r2SCAN+rVV10 run on one Ne atom on free-standing graphene with a ten-atom hole (two fused rings) whose 8 rim atoms each carry one H, TS geometry for crossing the membrane finished: separation from the middle plane of the host sheet = 0.00 Å, lateral dist. to defect center = 0.01 Å, Bader charge on Ne = -0.02 e, d_min(guest Ne–sheet H) = 2.29 Å, aperture widening (avg. in-plane shift of nearest atoms away from guest) = 0.05 Å, maximum atomic displacement Δr_max within the membrane = 0.69 Å
r2SCAN+rVV10 run on one Cu atom on a perfect hexagonal SiO2 bilayer sheet without a substrate, adatom at its binding site (remark: this method missed its lab check) finished: magnitude of z relative to the sheet midplane = 3.80 Å
r2SCAN+rVV10 run on Ir adatom on freestanding pristine h-BN monolayer, biaxially stretched by 6%, adatom at its binding site (remark: this method missed its lab check) finished: magnitude of z relative to the sheet midplane = 1.88 Å
r2SCAN+rVV10 run on one nickel atom on a free-standing graphene sheet with a 21.8° tilt boundary of 5- and 7-membered carbon rings, adatom at its binding site (remark: this method missed its lab check) finished: magnitude of z relative to the sheet midplane = 1.32 Å
rev-vdW-DF2 run on single Fe atom on free-standing ML 1H-TaS2 with one empty S column, adatom at its binding site (remark: the same calculation in r2SCAN+rVV10 missed its lab check) finished: magnitude of z relative to the sheet midplane = 1.13 Å
r2SCAN+rVV10 run on one Ru atom on free-standing pristine monolayer 1H-MoS2, at 6% biaxial tension, at its deepest site finished: magnitude of z relative to the sheet midplane = 0.00 Å, Bader charge of Ru = 0.32 e, Hirshfeld magnetic moment of Ru = 0.00 Bohr magnetons, net spin moment = 0 Bohr magnetons, shortest Ru–S interatomic distance = 2.31 Å, shortest Ru–Mo interatomic distance = 2.36 Å
r2SCAN+rVV10 run on single Al atom on suspended monolayer h-BN with a six-atom nanopore (one ring missing), adatom at its binding site (remark: this method missed its lab check) finished: magnitude of z relative to the sheet midplane = 0.01 Å
r2SCAN+rVV10 run on one iridium atom on an unsupported, defect-free monolayer of 1T-PtSe2, saddle-point geometry for through-sheet diffusion finished: magnitude of z relative to the sheet midplane = 0.50 Å, Bader charge of Ir = 0.21 e, Hirshfeld magnetic moment of Ir = 0.34 Bohr magnetons, net spin moment = 1 Bohr magnetons, shortest Ir–Se interatomic distance = 2.31 Å, shortest Ir–Pt interatomic distance = 2.60 Å
r2SCAN+rVV10 run on one Cu adatom on free-standing 1L 1H-MoS2 with one substitutional Re (Re_Mo), adatom at its binding site (remark: this method missed its lab check) finished: magnitude of z relative to the sheet midplane = 2.70 Å
r2SCAN+rVV10 run on one Cl atom on free-standing graphene with a six-atom hole (one ring) whose 6 rim atoms each carry one H, at the transition state for passing through finished: separation from the middle plane of the host sheet = 0.00 Å, Bader charge on Cl = -0.66 e, magnetic moment in the PAW sphere of Cl = 0.00 μB, d_min(guest Cl–sheet H) = 1.99 Å, maximum atomic displacement Δr_max within the membrane = 1.03 Å, distortion energy of the sheet = 0.52 eV
r2SCAN+rVV10 run on one K atom on free-standing monolayer 1H-MoS2 with two S vacancies, one in each face and as close as they can be, where it lands (remark: this method missed its lab check) finished: magnitude of z relative to the sheet midplane = 3.32 Å
r2SCAN+rVV10 run on one K atom on a perfect hexagonal SiO2 bilayer sheet without a substrate, saddle-point geometry for through-sheet diffusion finished: magnitude of z relative to the sheet midplane = 1.61 Å, Bader charge of K = 0.82 e, Hirshfeld magnetic moment of K = 0.06 Bohr magnetons, net spin moment = 1 Bohr magnetons, shortest K–O interatomic distance = 2.66 Å, shortest K–Si interatomic distance = 3.09 Å
r2SCAN+rVV10 run on one Ru atom on free-standing graphene with a six-atom hole (one ring) whose 6 rim atoms are replaced by N, where it lands (remark: this method missed its lab check) finished: magnitude of z relative to the sheet midplane = 0.00 Å
r2SCAN+rVV10 run on Hf on free-standing 1L h-BN with a V_B whose 3 under-coordinated rim atoms are replaced by O, adatom at its binding site (remark: this method missed its lab check) finished: magnitude of z relative to the sheet midplane = 1.25 Å
r2SCAN+rVV10 run on one V atom on free-standing pristine monolayer 1T-PtSe2, at its deepest site finished: magnitude of z relative to the sheet midplane = 0.71 Å, Bader charge of V = 1.40 e, Hirshfeld magnetic moment of V = 1.74 Bohr magnetons, net spin moment = 1 Bohr magnetons, shortest V–Pt interatomic distance = 2.38 Å, shortest V–Se interatomic distance = 2.42 Å
r2SCAN+rVV10 run on one Li atom on free-standing pristine graphene, at 4% biaxial tension, at the transition state for passing through finished: magnitude of z relative to the sheet midplane = 0.00 Å, Bader charge of Li = 0.80 e, shortest Li–C interatomic distance = 1.61 Å, E_def of the sheet = 1.70 eV
r2SCAN+rVV10 run on single Ti atom on freestanding 1T-PtS2 monolayer with two S vacancies at nearest sites on opposite faces, saddle-point geometry for through-sheet diffusion finished: magnitude of z relative to the sheet midplane = 1.22 Å, Bader charge of Ti = 1.56 e, Hirshfeld magnetic moment of Ti = 0.00 Bohr magnetons, net spin moment = 0 Bohr magnetons, shortest Ti–Pt interatomic distance = 2.31 Å, E_def of the sheet = 1.47 eV
r2SCAN+rVV10 run on isolated W atom on suspended defect-free single-layer 2H-WSe2, strained 4% biaxially in tension, saddle-point geometry for through-sheet diffusion (remark: the top is a crossing of two electronic states) finished: magnitude of z relative to the sheet midplane = 2.80 Å, Bader charge of W = 0.67 e, shortest W–Se interatomic distance = 2.49 Å, nearest-neighbor W-W distance = 2.77 Å, E_def of the sheet = 0.45 eV
r2SCAN+rVV10 run on single Mo atom on free-standing graphene with an N-doped divacancy (4 rim C atoms replaced by N), saddle-point geometry for through-sheet diffusion finished: magnitude of z relative to the sheet midplane = 0.00 Å, Bader charge of Mo = 1.50 e, shortest Mo–N interatomic distance = 2.00 Å, E_def of the sheet = 0.96 eV
r2SCAN+rVV10 run on one Cr atom on free-standing pristine graphene, at 4% biaxial tension, adatom at its binding site (remark: this method missed its lab check) finished: magnitude of z relative to the sheet midplane = 2.25 Å
r2SCAN+rVV10 run on individual Na atom on a free-standing 1H-MoS2 membrane with a single-atom Mo vacancy, saddle-point geometry for through-sheet diffusion finished: magnitude of z relative to the sheet midplane = 1.68 Å, Bader charge of Na = 0.83 e, Hirshfeld magnetic moment of Na = 0.00 Bohr magnetons, net spin moment = 1 Bohr magnetons, shortest Na–S interatomic distance = 2.41 Å, E_def of the sheet = 1.21 eV
r2SCAN+rVV10 run on Na on free-standing 1L h-BN with a V_B whose 3 under-coordinated rim atoms are replaced by O, saddle-point geometry for through-sheet diffusion finished: magnitude of z relative to the sheet midplane = 0.00 Å, Bader charge of Na = 0.84 e, Hirshfeld magnetic moment of Na = 0.11 Bohr magnetons, net spin moment = 1 Bohr magnetons, shortest Na–O interatomic distance = 1.94 Å, shortest Na–B interatomic distance = 2.26 Å
r2SCAN+rVV10 run on Pb adatom on free-standing graphene with a tetravacancy (one C and its three nearest neighbours removed), saddle-point geometry for through-sheet diffusion finished: magnitude of z relative to the sheet midplane = 0.35 Å, Bader charge of Pb = 1.12 e, Hirshfeld magnetic moment of Pb = 0.00 Bohr magnetons, net spin moment = 0 Bohr magnetons, shortest Pb–C interatomic distance = 2.29 Å, E_def of the sheet = 4.10 eV
r2SCAN+rVV10 run on individual Ti atom on a free-standing 1H-MoTe2 membrane with a single-atom Mo vacancy, adatom at its binding site (remark: this method missed its lab check) finished: magnitude of z relative to the sheet midplane = 2.98 Å
r2SCAN+rVV10 run on Ag adatom on suspended graphene containing a divacancy (DV), at its energetically most favourable site finished: magnitude of z relative to the sheet midplane = 0.34 Å, Bader charge of Ag = 0.67 e, shortest Ag–C interatomic distance = 1.98 Å
r2SCAN+rVV10 run on Ir adatom on freestanding 1H-MoS2 (monolayer, ε = 6% biaxial tension) with one S vacancy on each side, nearest to each other, saddle-point geometry for through-sheet diffusion finished: magnitude of z relative to the sheet midplane = 0.00 Å, Bader charge of Ir = -0.76 e, Hirshfeld magnetic moment of Ir = 0.04 Bohr magnetons, net spin moment = 3 Bohr magnetons, shortest Ir–Mo interatomic distance = 2.37 Å, E_def of the sheet = 0.61 eV
r2SCAN+rVV10 run on one niobium atom on an unsupported, defect-free monolayer of 1T-TiS2, saddle-point geometry for through-sheet diffusion finished: magnitude of z relative to the sheet midplane = 0.83 Å, Bader charge of Nb = 1.41 e, Hirshfeld magnetic moment of Nb = 0.00 Bohr magnetons, net spin moment = 1 Bohr magnetons, shortest Nb–S interatomic distance = 2.28 Å, shortest Nb–Ti interatomic distance = 2.68 Å
r2SCAN+rVV10 run on single K atom on suspended monolayer h-BN with a six-atom nanopore (one ring missing), saddle-point geometry for through-sheet diffusion (remark: the saddle is unconfirmed) finished: magnitude of z relative to the sheet midplane = 0.00 Å, Bader charge of K = 0.83 e, Hirshfeld magnetic moment of K = 0.10 Bohr magnetons, net spin moment = 1 Bohr magnetons, shortest K–N interatomic distance = 2.80 Å, shortest K–B interatomic distance = 2.88 Å
r2SCAN+rVV10 run on one F atom on free-standing graphene with a single C vacancy, at the transition state for passing through finished: separation from the middle plane of the host sheet = 0.22 Å, Bader charge on F = -0.59 e, magnetic moment in the PAW sphere of F = 0.03 μB, d_min(guest F–sheet C) = 1.52 Å, maximum atomic displacement Δr_max within the membrane = 0.84 Å, distortion energy of the sheet = 1.30 eV
r2SCAN+rVV10 run on single Nb atom on free-standing ML 1H-WS2 with one empty S column, saddle-point geometry for through-sheet diffusion finished: magnitude of z relative to the sheet midplane = 0.00 Å, Bader charge of Nb = 0.74 e, Hirshfeld magnetic moment of Nb = 0.53 Bohr magnetons, net spin moment = 1 Bohr magnetons, shortest Nb–W interatomic distance = 2.35 Å, shortest Nb–S interatomic distance = 2.68 Å
r2SCAN+rVV10 run on Sc on free-standing 1L h-BN with an H-passivated single-ring hexavacancy, one H on each of its 6 edge atoms, adatom at its binding site (remark: this method missed its lab check) finished: magnitude of z relative to the sheet midplane = 1.36 Å
r2SCAN+rVV10 run on single Y atom on free-standing ML 1H-MoTe2 with one empty Te column, adatom at its binding site (remark: this method missed its lab check) finished: magnitude of z relative to the sheet midplane = 2.25 Å